At the r²SCAN level, ScMnRh2 (space group P4/mmm) shows a theoretical band gap of 0.0 eV.

At the r²SCAN level, Ca2Pd6Sb (space group R-3m) shows a bulk modulus of 107 GPa.